| compound | space group | system | functional | remark | result | experiment |
|---|---|---|---|---|---|---|
| trigonal NbSSe3W | P3m1 | +2% equibiaxial strain in (0001) | optB86b-vdW | - | DOS within ~0.2 eV of E_F 0.502 states/eV per atom | - |
| rhombohedral AlCr2SbSe6 | R3 | - | MACE-MPA-0 (machine-learned potential) | without LO-TO splitting | highest phonon wavenumber at q = 0 (without LO–TO splitting) 258 cm⁻¹ | - |
| tetragonal Sc2AlN3 (scandium aluminum nitride) | I4/mmm | - | PET-MAD-S 1.6 (machine-learned potential) | - | softest optical mode frequency at q = 0 (negative if unstable) 82.84 cm⁻¹ | - |
| Ti3VSi4 | Pmmm | -1.2% uniaxial strain along [100] | DFT-PBEsol | - | lattice parameter along the a axis 3.459 Å; lattice parameter b 4.198 Å; c 7.555 Å; density ρ 4.646 g cm⁻³; mean nearest-neighbour distance 2.548 Å; shortest Si–neighbor distance in the first coordination shell 2.530 Å | - |
| trigonal NbSe2Te2W | P3m1 | - | rev-vdW-DF2 | - | DOS within ~0.2 eV of E_F 0.583 states/eV per atom | - |
| InGa3N3Sb | P3m1 | +2% biaxial strain in the (0001) plane | rev-vdW-DF2 | - | DOS within ~0.2 eV of E_F 0.157 states/eV per atom; strain energy 10.58 meV/atom; average of the two in-plane principal stresses (tension taken as positive) 5.251 GPa | - |
| 39R-carborundum | - | - | SevenNet-l3i5+D3(BJ) (machine-learned potential) | - | formation energy -0.3 eV/atom | SiC (phase not stated): formation enthalpy = -65.3 kJ/mol (298 K) |
| Cs2TlNiF6 | Fm-3m | - | DFT (LDA) | - | mean atomic volume 17 A^3/atom | - |